Relaxed structures from a DFT study of C on Si's site near the interface of SiO2 on 4H-SiC(1-100)

They can include metastable forms and reference structures, such as a clean host or a free molecule. Learned potentials proposed many of the starting structures, and made any amorphous part.

A periodic cell (C81H4O69Si111, charge -2), relaxed in r2SCAN:
265
Lattice="12.3112 0 0 0 10.0772 0 -0.1149 0.7693 25.09" pbc="T T T"
Si 7.623 5.177 0.175
Si 4.53 5.293 0.181
C 7.762 7.083 0.193
C 1.489 7.191 0.234
C 4.604 7.205 0.153
H 3.03 10.043 0.173
Si 10.747 5.154 0.35
Si 1.48 5.301 0.312
C 10.742 7.045 0.37
C 6.075 4.591 1.049
Si 6.092 2.706 1.137
Si 3.026 2.795 1.131
C 9.149 4.554 1.121
Si 3.053 7.776 1.13
Si 6.161 7.786 1.052
Si 9.181 2.71 1.222
Si 12.293 2.661 1.156
C 12.298 4.547 1.17
C 3.033 4.69 1.186
Si 9.211 7.771 1.194
Si 12.28 7.771 1.184
C 3.038 9.645 1.196
C 12.231 9.65 1.191
C 6.162 9.67 1.157
C 9.187 9.667 1.176
Si 1.494 0.208 2.046
Si 4.587 0.218 2.026
C 1.523 2.101 2.03
C 4.549 2.117 2.005
Si 7.659 0.205 2.091
Si 10.718 0.2 2.096
C 7.629 2.101 2.062
C 10.738 2.095 2.065
C 6.14 7.134 2.849
Si 6.104 5.234 2.877
Si 9.172 5.228 2.913
Si 12.275 5.216 2.95
C 9.198 7.125 2.942
C 12.278 7.117 2.941
C 3.045 7.155 2.916
Si 3.037 5.267 2.952
Si 1.503 2.724 3.82
Si 4.562 2.727 3.803
Si 7.642 2.724 3.828
Si 10.731 2.721 3.833
C 1.501 4.614 3.839
C 4.577 4.618 3.803
C 7.638 4.612 3.794
C 10.716 4.609 3.808
Si 10.738 7.749 3.839
Si 1.504 7.764 3.832
Si 4.592 7.769 3.789
Si 7.653 7.754 3.814
C 7.656 9.642 3.843
C 10.725 9.639 3.849
C 1.49 9.652 3.821
C 4.584 9.658 3.803
Si 3.035 0.202 4.709
Si 6.111 0.205 4.715
Si 9.191 0.201 4.737
Si 12.268 0.203 4.728
C 3.033 2.098 4.696
C 6.104 2.099 4.686
C 9.189 2.099 4.71
C 12.268 2.1 4.703
Si 1.49 5.244 5.624
Si 4.573 5.245 5.591
Si 7.645 5.246 5.587
Si 10.72 5.245 5.598
C 1.496 7.14 5.607
C 4.58 7.143 5.571
C 7.649 7.139 5.584
C 10.73 7.137 5.605
Si 3.024 2.726 6.478
Si 6.107 2.726 6.462
Si 9.191 2.729 6.493
Si 12.257 2.73 6.486
C 3.035 4.616 6.492
C 6.111 4.613 6.452
C 9.188 4.618 6.479
C 12.246 4.619 6.489
Si 3.039 7.76 6.499
Si 6.113 7.766 6.483
Si 9.188 7.765 6.494
Si 12.264 7.763 6.513
C 3.027 9.649 6.482
C 6.109 9.653 6.482
C 9.192 9.654 6.499
C 12.261 9.652 6.495
C 1.473 2.101 7.347
C 4.572 2.097 7.318
C 7.646 2.104 7.348
C 10.728 2.113 7.388
Si 1.486 10.284 7.392
Si 4.564 10.28 7.374
Si 7.648 10.287 7.38
Si 10.73 10.291 7.401
Si 6.1 5.245 8.236
C 6.118 7.14 8.243
Si 3.032 5.237 8.304
Si 12.243 5.248 8.292
Si 9.189 5.253 8.274
C 3.037 7.137 8.276
C 9.187 7.147 8.261
C 12.252 7.142 8.287
Si 1.464 2.731 9.129
Si 4.563 2.734 9.082
Si 7.638 2.735 9.127
C 1.451 4.619 9.145
C 4.605 4.621 9.147
C 7.637 4.622 9.095
C 4.563 9.632 9.136
C 7.651 9.661 9.144
Si 10.729 2.743 9.191
C 10.705 4.633 9.217
Si 4.593 7.748 9.168
Si 1.491 7.759 9.182
Si 7.647 7.775 9.153
Si 10.709 7.776 9.183
C 1.469 9.646 9.161
C 10.727 9.666 9.168
C 3.022 2.044 9.874
C 6.087 2.096 9.949
C 9.171 2.11 10.017
Si 3.019 10.251 10.041
Si 6.094 10.29 10.01
C -0.047 2.129 10.095
Si 9.189 10.304 10.051
Si 12.258 10.301 10.097
Si 7.616 5.265 10.853
C 4.626 7.14 10.948
C 7.651 7.167 10.928
Si 1.521 5.246 10.976
Si 4.574 5.232 11.022
Si 10.711 5.293 11.044
C 1.498 7.153 10.957
C 10.69 7.185 10.977
Si 3.003 2.774 11.556
C 3.032 4.568 11.636
Si 6.025 2.713 11.708
Si 9.181 2.717 11.8
C 9.096 4.598 11.781
Si 3.077 7.735 11.825
Si -0.054 7.805 11.815
Si 6.134 7.828 11.834
C 3.016 9.612 11.842
C 6.095 9.705 11.774
C 9.188 9.728 11.832
Si -0.038 2.8 11.922
C 6.187 4.582 11.855
Si 9.156 7.853 11.851
C 12.25 9.666 11.877
C 12.255 4.691 11.958
C 4.472 2.148 12.546
C 1.578 2.123 12.606
C 7.57 2.141 12.624
C 10.707 2.123 12.71
Si 4.54 10.342 12.679
Si 7.611 10.353 12.67
Si 1.496 10.304 12.755
Si 10.733 10.325 12.811
O 8.662 4.963 13.16
O 3.312 7.093 13.298
O 12.157 7.143 13.306
Si 7.109 4.469 13.523
O 6.38 7.495 13.455
O 8.973 7.577 13.475
Si 0.098 5.568 13.644
H 10.646 2.522 13.733
O 2.055 2.671 13.886
O 7.278 2.855 13.88
Si 3.687 2.966 14.017
H 4.599 9.886 14.08
O 7.588 9.727 14.181
O 3.988 4.537 14.305
O 1.549 5.416 14.292
Si 3.073 5.891 14.348
Si 7.661 8.098 14.308
O 1.361 10.067 14.336
O 10.726 9.869 14.382
O 6.57 5.111 14.883
O 11.424 5.12 14.862
O 4.213 2.17 15.305
C 1.712 9.054 15.339
O 3.429 6.467 15.79
O 0.378 8.629 15.842
O 7.71 7.783 15.888
Si 11.284 9.412 15.86
Si 11.578 4.665 16.404
O 2.219 9.976 16.426
O 11.182 3.096 16.471
Si 6.429 4.88 16.482
O 10.074 8.563 16.582
Si 4.386 2.611 16.83
O 11.421 0.593 16.874
O 4.56 8.645 16.88
O 5.756 3.478 16.96
O 0.762 4.812 17.049
O 7.958 4.811 16.968
Si 4.29 7.035 16.982
O 5.655 6.156 17.114
Si 8.605 8.261 17.182
O 3.226 3.657 17.281
Si 3.518 9.847 17.349
O 10.528 5.447 17.353
Si 11.798 1.992 17.481
O 4.324 1.19 17.608
O 1.059 2.303 17.726
Si 1.732 3.775 17.848
Si 9.043 5.404 17.98
O 7.868 9.535 17.953
O 8.672 6.986 18.235
O 3.404 6.817 18.335
O 3.086 9.415 18.877
O 11.147 2.192 18.959
O 8.995 4.345 19.23
O 1.858 4.224 19.401
Si 3.353 7.95 19.482
Si 8.087 10.158 19.465
O 9.667 9.782 19.606
O 7.949 1.749 19.765
O 4.825 7.912 20.158
Si 8.617 3.204 20.336
O 11.734 8.128 20.34
O 2.135 7.607 20.479
O 7.098 9.291 20.48
Si 11.341 2.143 20.557
Si 10.735 9.359 20.731
Si 1.248 4.304 20.879
O 0.449 5.716 21.047
O 11.61 10.692 21.048
O 9.94 2.714 21.142
O 0.229 3.07 21.112
Si 0.662 7.325 21.054
Si 6.135 8.083 21.063
O 6.912 6.653 21.233
O 7.815 4.146 21.449
O 9.724 8.972 21.931
O 2.481 4.136 21.957
Si 7.803 5.632 22.143
O 9.236 6.431 22.332
O 5.531 8.351 22.545
O 0.641 7.884 22.566
Si 9.39 7.895 23.052
O 2.943 8.973 23.113
Si 2.756 4.513 23.498
Si 1.41 8.79 23.637
Si 4.484 8.933 23.606
O 7.316 5.471 23.701
O 0.765 10.303 23.683
O 4.961 10.506 23.734
O 4.102 5.43 23.761
O 7.639 0.912 23.858
O 10.49 0.875 23.89
O 1.464 5.424 23.905
O 8.017 8.257 23.892
H 10.688 5.507 24.029
O 10.663 8.122 24.04
Si 11.981 1.042 24.563
Si 6.164 1.13 24.555
Si 9.065 1.216 24.599
O 2.866 3.268 24.575
O 5.952 2.74 24.744
O -0.094 2.662 24.763
O 9.076 2.839 24.808

A periodic cell (C81H4O69Si111, charge -1, net moment 1 μB), relaxed in r2SCAN:
265
Lattice="12.3112 0 0 0 10.0772 0 -0.1149 0.7693 25.09" pbc="T T T"
C 4.599 7.208 0.148
Si 7.617 5.179 0.175
Si 4.525 5.296 0.178
C 7.755 7.086 0.19
C 1.484 7.195 0.231
H 3.026 10.047 0.169
Si 10.742 5.157 0.346
Si 1.475 5.304 0.308
C 10.736 7.049 0.365
C 6.07 4.594 1.047
Si 6.155 7.79 1.049
Si 6.087 2.709 1.134
Si 3.021 2.798 1.129
C 9.144 4.557 1.119
Si 3.048 7.78 1.126
Si 9.176 2.713 1.218
Si 12.287 2.664 1.153
C 12.293 4.551 1.166
C 3.028 4.693 1.182
Si 9.205 7.774 1.19
Si 12.274 7.775 1.179
C 3.034 9.648 1.193
C 6.157 9.673 1.154
C 9.182 9.67 1.172
C 12.226 9.653 1.188
Si 1.489 0.211 2.041
Si 4.582 0.221 2.022
C 1.518 2.104 2.027
C 4.545 2.119 2.003
Si 7.654 0.208 2.087
Si 10.713 0.203 2.092
C 7.624 2.104 2.059
C 10.733 2.098 2.063
C 6.135 7.137 2.847
Si 6.099 5.237 2.874
Si 9.167 5.231 2.909
Si 12.271 5.219 2.945
Si 3.032 5.27 2.948
C 9.193 7.128 2.939
C 12.273 7.121 2.937
C 3.04 7.158 2.913
Si 1.498 2.727 3.815
Si 4.558 2.73 3.799
Si 7.638 2.727 3.824
Si 10.727 2.724 3.829
C 1.497 4.617 3.836
C 4.572 4.621 3.8
C 7.633 4.615 3.793
C 10.712 4.612 3.806
Si 1.499 7.767 3.825
Si 4.588 7.772 3.784
Si 7.648 7.757 3.81
Si 10.733 7.752 3.834
C 7.652 9.645 3.841
C 10.72 9.642 3.847
C 1.485 9.655 3.818
C 4.58 9.661 3.801
Si 3.031 0.205 4.703
Si 6.106 0.208 4.71
Si 9.186 0.204 4.732
Si 12.264 0.206 4.722
C 3.029 2.102 4.694
C 6.099 2.102 4.684
C 9.185 2.102 4.708
C 12.264 2.103 4.701
Si 1.486 5.247 5.618
Si 4.569 5.248 5.586
Si 7.64 5.249 5.583
Si 10.717 5.248 5.593
C 1.492 7.143 5.604
C 4.576 7.146 5.569
C 7.645 7.142 5.584
C 10.725 7.139 5.603
Si 3.021 2.729 6.472
Si 6.103 2.729 6.457
Si 9.187 2.731 6.488
Si 12.253 2.733 6.48
C 3.031 4.619 6.491
C 6.105 4.617 6.453
C 9.184 4.62 6.477
C 12.243 4.622 6.488
Si 3.036 7.763 6.492
Si 6.108 7.768 6.479
Si 9.184 7.768 6.489
Si 12.259 7.766 6.505
C 3.023 9.653 6.479
C 6.106 9.656 6.48
C 9.188 9.657 6.499
C 12.257 9.654 6.493
C 1.469 2.104 7.346
C 4.568 2.101 7.318
C 7.642 2.106 7.346
C 10.725 2.115 7.387
Si 1.482 10.287 7.382
Si 4.562 10.283 7.366
Si 7.645 10.29 7.374
Si 10.726 10.294 7.395
Si 6.095 5.248 8.232
C 6.113 7.143 8.245
Si 3.029 5.241 8.297
Si 9.185 5.256 8.267
Si 12.241 5.25 8.286
C 3.033 7.14 8.274
C 9.183 7.15 8.261
C 12.247 7.145 8.284
Si 1.461 2.734 9.122
Si 4.561 2.738 9.076
Si 7.634 2.737 9.12
C 1.451 4.622 9.148
C 7.633 4.624 9.093
Si 7.644 7.777 9.149
C 4.562 9.635 9.134
C 7.648 9.663 9.143
Si 10.725 2.745 9.183
C 4.599 4.625 9.152
C 10.703 4.635 9.213
Si 4.588 7.75 9.165
Si 1.486 7.762 9.17
Si 10.706 7.777 9.178
C 1.467 9.649 9.158
C 10.725 9.667 9.17
C 3.018 2.053 9.877
C 6.083 2.099 9.948
C 9.168 2.111 10.014
Si 3.019 10.259 10.023
Si 6.093 10.293 10.003
Si 9.185 10.307 10.043
C 12.262 2.131 10.096
Si 12.256 10.304 10.085
Si 7.614 5.267 10.846
C 1.491 7.155 10.948
C 7.646 7.169 10.929
Si 1.518 5.248 10.97
Si 4.572 5.231 11.02
Si 10.705 5.292 11.033
C 4.618 7.141 10.956
C 10.687 7.186 10.979
Si 3.002 2.78 11.555
Si 6.026 2.717 11.701
C 3.027 4.578 11.667
Si 9.175 2.721 11.79
C 9.094 4.6 11.775
Si 3.065 7.737 11.807
Si 6.131 7.829 11.832
Si 12.253 7.797 11.81
Si 9.151 7.851 11.849
C 3.019 9.618 11.829
C 6.093 9.707 11.773
C 9.186 9.728 11.831
Si -0.045 2.803 11.915
C 6.186 4.584 11.854
C 12.252 9.665 11.884
C 12.249 4.692 11.954
C 1.574 2.122 12.612
C 7.568 2.142 12.621
C 4.47 2.156 12.551
C 10.702 2.126 12.706
Si 1.508 10.307 12.703
Si 4.544 10.35 12.668
Si 7.609 10.357 12.669
Si 10.723 10.333 12.788
O 8.666 4.967 13.156
O 3.229 7.139 13.317
O 12.175 7.147 13.315
Si 7.115 4.469 13.513
O 6.37 7.501 13.459
O 8.971 7.583 13.479
Si 0.081 5.558 13.634
H 10.636 2.525 13.729
O 2.048 2.656 13.898
O 7.282 2.856 13.879
Si 3.681 2.976 14.015
H 4.589 9.889 14.071
O 7.59 9.731 14.183
O 1.527 5.393 14.299
Si 3.046 5.885 14.327
Si 7.654 8.101 14.307
O 1.462 10.027 14.316
O 3.979 4.547 14.353
O 10.755 9.886 14.377
O 6.573 5.11 14.872
O 11.406 5.123 14.858
O 4.18 2.165 15.31
C 1.573 9.269 15.432
O 3.339 6.564 15.755
O 0.386 8.7 15.835
O 7.706 7.786 15.889
Si 11.222 9.444 15.865
Si 11.556 4.665 16.4
O 2.234 9.962 16.417
O 11.161 3.094 16.473
Si 6.419 4.874 16.464
O 10.072 8.557 16.584
Si 4.37 2.63 16.825
O 11.448 0.597 16.876
O 5.749 3.471 16.948
O 4.543 8.645 16.857
O 0.742 4.812 17.047
O 7.935 4.825 16.98
Si 4.254 7.026 16.961
O 5.603 6.14 17.064
Si 8.586 8.259 17.191
O 3.216 3.676 17.283
O 10.509 5.453 17.343
Si 3.551 9.844 17.376
Si 11.789 2.011 17.495
O 4.295 1.2 17.604
O 1.061 2.301 17.695
Si 1.718 3.783 17.85
O 7.866 9.543 17.947
Si 9.03 5.404 17.989
O 8.666 6.99 18.241
O 3.376 6.821 18.315
O 3.056 9.4 18.86
O 11.156 2.196 18.969
O 8.994 4.337 19.226
O 1.834 4.216 19.402
Si 3.339 7.935 19.487
Si 8.084 10.161 19.47
O 9.665 9.781 19.596
O 7.943 1.749 19.761
O 4.823 7.916 20.126
Si 8.607 3.204 20.343
O 11.727 8.127 20.333
O 2.122 7.6 20.473
O 7.087 9.288 20.466
Si 11.334 2.142 20.575
Si 10.725 9.355 20.734
Si 1.238 4.304 20.891
O 0.437 5.715 21.044
O 11.604 10.687 21.046
O 9.93 2.711 21.144
O 0.222 3.068 21.124
Si 0.647 7.323 21.061
Si 6.125 8.08 21.057
O 6.896 6.649 21.222
O 7.804 4.149 21.443
O 9.707 8.972 21.924
O 2.48 4.141 21.953
Si 7.791 5.635 22.143
O 9.223 6.436 22.321
O 5.506 8.35 22.525
O 0.632 7.89 22.564
Si 9.376 7.896 23.051
O 2.935 8.976 23.106
Si 2.754 4.516 23.499
Si 1.403 8.796 23.638
Si 4.475 8.936 23.603
O 7.307 5.474 23.699
O 0.757 10.308 23.678
O 4.96 10.506 23.726
O 4.1 5.433 23.757
O 7.636 0.914 23.853
O 10.485 0.879 23.884
O 1.461 5.428 23.899
O 8.001 8.256 23.885
H 10.681 5.51 24.024
O 10.65 8.127 24.034
Si 11.975 1.047 24.56
Si 6.16 1.132 24.551
Si 9.061 1.22 24.596
O 2.861 3.269 24.572
O 5.947 2.742 24.741
O -0.1 2.667 24.76
O 9.071 2.843 24.804

A periodic cell (C81H4O69Si111), relaxed in r2SCAN:
265
Lattice="12.3112 0 0 0 10.0772 0 -0.1149 0.7693 25.09" pbc="T T T"
C 4.61 7.21 0.148
Si 7.628 5.18 0.179
Si 4.538 5.298 0.179
C 7.765 7.086 0.19
C 1.495 7.196 0.231
H 3.037 10.05 0.169
Si 10.752 5.159 0.346
Si 1.486 5.305 0.307
C 10.747 7.051 0.363
C 6.081 4.595 1.05
Si 6.166 7.792 1.049
Si 6.099 2.71 1.134
Si 3.033 2.799 1.13
C 9.155 4.559 1.121
Si 3.059 7.782 1.126
Si 9.187 2.715 1.219
Si 12.299 2.666 1.153
C 12.305 4.553 1.165
C 3.039 4.694 1.182
Si 9.216 7.777 1.189
Si 12.284 7.777 1.178
C 3.045 9.65 1.193
C 6.169 9.675 1.154
C 9.194 9.672 1.172
C 12.237 9.655 1.188
Si 1.5 0.214 2.04
Si 4.594 0.223 2.021
C 1.53 2.106 2.028
C 4.556 2.121 2.005
Si 7.666 0.21 2.086
Si 10.725 0.205 2.091
C 7.636 2.106 2.061
C 10.745 2.1 2.064
C 6.146 7.139 2.848
Si 6.11 5.239 2.875
Si 9.179 5.233 2.91
Si 12.282 5.221 2.944
Si 3.044 5.272 2.947
C 9.204 7.13 2.94
C 12.284 7.123 2.937
C 3.051 7.16 2.913
Si 1.51 2.729 3.815
Si 4.569 2.732 3.799
Si 7.649 2.729 3.824
Si 10.739 2.726 3.829
C 1.508 4.619 3.837
C 4.583 4.623 3.802
C 7.644 4.617 3.796
C 10.724 4.614 3.808
Si 1.51 7.769 3.823
Si 4.599 7.775 3.783
Si 7.66 7.759 3.809
Si 10.744 7.755 3.832
C 7.664 9.647 3.842
C 10.732 9.643 3.848
C 1.497 9.657 3.818
C 4.591 9.663 3.802
Si 3.043 0.207 4.7
Si 6.118 0.211 4.708
Si 9.198 0.206 4.731
Si 12.275 0.209 4.72
C 3.04 2.104 4.696
C 6.11 2.104 4.686
C 9.196 2.104 4.711
C 12.276 2.106 4.704
Si 1.497 5.25 5.617
Si 4.58 5.251 5.584
Si 7.652 5.251 5.583
Si 10.729 5.25 5.593
C 1.503 7.145 5.605
C 4.588 7.148 5.571
C 7.657 7.144 5.586
C 10.736 7.141 5.604
Si 3.032 2.732 6.471
Si 6.114 2.732 6.456
Si 9.198 2.734 6.487
Si 12.265 2.736 6.479
C 3.042 4.622 6.494
C 6.115 4.619 6.457
C 9.196 4.623 6.48
C 12.256 4.624 6.492
Si 3.047 7.765 6.488
Si 6.12 7.77 6.476
Si 9.196 7.77 6.487
Si 12.271 7.768 6.501
C 3.035 9.655 6.48
C 6.118 9.658 6.48
C 9.2 9.659 6.501
C 12.269 9.656 6.494
C 4.579 2.103 7.322
C 7.653 2.108 7.348
C 1.481 2.107 7.35
C 10.738 2.118 7.391
Si 1.493 10.29 7.375
Si 4.575 10.286 7.361
Si 7.656 10.293 7.37
Si 10.738 10.296 7.391
Si 6.106 5.25 8.232
C 6.125 7.145 8.248
Si 3.041 5.244 8.295
Si 9.196 5.258 8.265
Si 12.253 5.253 8.285
C 3.045 7.143 8.275
C 12.259 7.147 8.286
C 9.195 7.152 8.265
Si 1.474 2.738 9.12
Si 4.574 2.742 9.075
Si 7.645 2.74 9.117
C 7.644 4.627 9.096
Si 7.656 7.779 9.147
C 4.577 9.637 9.132
C 7.66 9.665 9.145
Si 10.735 2.748 9.181
C 1.465 4.625 9.155
C 4.608 4.628 9.159
C 10.716 4.638 9.217
Si 1.497 7.762 9.164
Si 4.6 7.75 9.16
Si 10.718 7.778 9.177
C 1.479 9.652 9.158
C 10.738 9.669 9.174
C 3.03 2.058 9.885
C 6.094 2.101 9.953
C 9.178 2.114 10.015
Si 3.037 10.264 10.004
Si 6.106 10.296 10
Si 9.194 10.31 10.038
C -0.035 2.134 10.103
Si -0.043 10.309 10.073
Si 7.625 5.27 10.843
C 1.501 7.157 10.949
C 7.658 7.172 10.933
Si 1.531 5.248 10.971
Si 4.584 5.23 11.022
Si 10.714 5.293 11.03
C 4.629 7.141 10.958
C 10.7 7.187 10.987
Si 3.018 2.783 11.56
Si 6.039 2.721 11.701
C 3.038 4.58 11.694
Si 9.181 2.728 11.783
C 9.106 4.605 11.776
Si 3.077 7.732 11.796
Si -0.045 7.788 11.811
Si 6.142 7.83 11.831
C 3.039 9.619 11.818
C 6.106 9.709 11.775
C 9.196 9.729 11.831
Si -0.039 2.81 11.915
C 6.198 4.587 11.857
Si 9.162 7.849 11.852
C -0.048 9.662 11.895
C -0.05 4.696 11.961
C 1.579 2.12 12.632
C 7.579 2.146 12.626
C 4.481 2.159 12.563
Si 1.53 10.316 12.623
C 10.709 2.135 12.704
Si 4.564 10.353 12.665
Si 7.62 10.361 12.671
Si 10.723 10.349 12.762
O 8.682 4.972 13.157
O 3.223 7.151 13.318
O 12.201 7.157 13.332
Si 7.133 4.472 13.509
O 6.377 7.505 13.463
O 8.985 7.591 13.487
Si 0.093 5.558 13.639
H 10.636 2.529 13.727
O 2.053 2.623 13.926
O 7.297 2.861 13.884
Si 3.689 2.977 14.023
H 4.598 9.884 14.067
O 7.606 9.734 14.188
O 1.537 5.395 14.317
Si 3.057 5.886 14.32
Si 7.661 8.102 14.306
O 1.683 9.893 14.299
O 3.983 4.544 14.395
O 10.786 9.919 14.372
O 6.588 5.117 14.867
O 11.419 5.133 14.869
O 4.159 2.153 15.328
C 1.48 9.534 15.492
O 3.347 6.62 15.736
O 0.423 8.86 15.832
O 7.708 7.785 15.892
Si 11.141 9.502 15.873
Si 11.563 4.671 16.41
O 2.331 9.852 16.388
O 11.151 3.102 16.487
Si 6.45 4.869 16.455
O 10.073 8.546 16.579
Si 4.392 2.646 16.826
O 11.421 0.614 16.9
O 5.778 3.463 16.933
O 4.608 8.635 16.872
O 7.961 4.827 16.974
Si 4.275 7.009 16.961
O 0.754 4.797 17.052
O 5.611 6.118 17.063
Si 8.571 8.249 17.203
O 3.237 3.671 17.313
O 10.528 5.468 17.356
Si 3.67 9.831 17.431
Si 11.786 2.035 17.517
O 4.333 1.206 17.61
O 1.079 2.273 17.635
Si 1.726 3.763 17.857
O 7.874 9.544 17.947
Si 9.046 5.399 18.002
O 8.671 6.986 18.246
O 3.378 6.825 18.302
O 3.076 9.392 18.858
O 11.204 2.225 18.998
O 9.01 4.325 19.226
O 1.811 4.161 19.412
Si 3.352 7.914 19.5
Si 8.096 10.16 19.479
O 9.68 9.782 19.59
O 7.951 1.746 19.76
O 4.84 7.906 20.111
O 11.734 8.123 20.329
Si 8.611 3.2 20.353
O 2.122 7.599 20.463
O 7.094 9.283 20.46
Si 11.346 2.142 20.614
Si 10.731 9.35 20.739
Si 1.242 4.292 20.915
O 0.448 5.71 21.037
O 11.614 10.68 21.049
Si 0.648 7.318 21.067
Si 6.137 8.074 21.062
O 9.93 2.7 21.155
O 0.223 3.065 21.18
O 6.905 6.645 21.22
O 7.808 4.15 21.441
O 9.706 8.968 21.918
O 2.499 4.145 21.953
Si 7.8 5.634 22.149
O 9.231 6.435 22.317
O 5.503 8.349 22.517
O 0.641 7.891 22.563
Si 9.381 7.894 23.053
O 2.943 8.976 23.102
Si 2.771 4.518 23.504
Si 1.414 8.799 23.641
Si 4.482 8.939 23.606
O 7.318 5.473 23.702
O 0.766 10.309 23.675
O 4.974 10.505 23.723
O 4.115 5.435 23.757
O 7.647 0.915 23.851
O 10.496 0.882 23.881
O 1.475 5.429 23.896
O 8.004 8.252 23.882
H 10.69 5.511 24.024
O 10.658 8.129 24.03
Si 11.986 1.049 24.561
Si 6.172 1.134 24.551
Si 9.072 1.223 24.595
O 2.875 3.27 24.573
O 5.958 2.744 24.741
O -0.088 2.669 24.76
O 9.082 2.845 24.805
